Computed values

Within DFT-HSE06, As1 K1 Na2 (space group Fm-3m) is found to have an average volume per atom of 24.9 Å³ per atom.
Within DFT-r2SCAN, Al3 As1 Bi3 In1 (space group Amm2) is found to have an average volume per atom of 31.2 Å³ per atom.
Sb3 Sc1 Se4 Te2 (space group Pm) was studied in rVV10, where its average volume per atom equals 29.4 Å³ per atom.
Within DFT-HSE06, Al1 Lu1 (space group Pm-3m) (-1.6% uniaxial strain along [001]) is found to have an average volume per atom of 21.7 Å³ per atom.